Cu3Au-type MnNi3, ε_[001] = +2%, uniaxial
functional: r²SCAN
net magnetization: 1.4 μ_B/atom
observed: unstrained MnNi3 (Cu3Au type, Pm-3m): saturation moment per atom 1.1 μB (0 K, ordered)

orthorhombic Hg3ZnSeSTe2 [Amm2]
functional: Stillinger-Weber (force field)
V/N: 29 A^3/atom

orthorhombic In3Al2N5 [Imm2]
functional: DD-PBE0
calculated band gap: 1.9 eV
observed: Al0.40In0.60N (alloy, P63mc): optical gap 2.3 eV (film, 298 K, apparent gap, high residual carrier concentration, optical transmittance)

MgZnSeS [P1], -2.4% biaxial strain in the (001) plane
functional: r²SCAN
a-axis lattice constant: 3.755 Å
cell length b: 6.083 Å
c-axis lattice parameter: 7.845 Å
density ρ: 3.851 g/cm^3
average nearest-neighbor distance ⟨dNN⟩: 2.385 Å
minimum first-shell distance around S: 2.311 Å

tetragonal CaZn2Ag2 [I4/mmm]
functional: GGA-PBEsol
V/N: 19 A^3/atom

monoclinic Hf2Pt2Se7Te [Pm]
functional: LDA
remark: doubtful: it includes the strain energy of another functional's geometry
heat of formation: -0.8 eV/atom

rhombohedral Hf2Pt2GeSn [R3m]
functional: GGA-PBEsol
elastic-constant Debye temperature TD: 279.7 K

Ir2ZnAl [P4/mmm]
functional: GGA-PBEsol
DOS within ~0.2 eV of EF: 0.221 states/eV per atom
polycrystalline shear modulus in the Voigt-Reuss-Hill approximation: 119.9 GPa
Young's modulus E in the Hill approximation: 308.9 GPa
second-order elastic constant C11: 381.5 GPa
second-order elastic constant C12: 175.4 GPa
second-order elastic constant C13: 177.6 GPa

SiHF3 [Cmc21], at 4.5 GPa
functional: HSE06+D3
calculated minimum direct energy gap: 10.19 eV

Ti2Al [P63/mmc]
functional: PBEsol+DMFT
largest local d moment surviving at long times in the paramagnet: 0.299 μ_B
max. instantaneous d moment: 1.680 μ_B
quasiparticle mass enhancement factor m*/mb: 1.262

YSeF [P63mc]
functional: GGA-PBEsol
remark: without LO-TO splitting
highest-frequency Γ mode without LO–TO splitting: 297 cm^-1

cubic CaYCuGa [F-43m]
functional: r²SCAN
remark: doubtful
λep: 0.830
average distance an electron travels between collisions at 300 K: 3.087 nm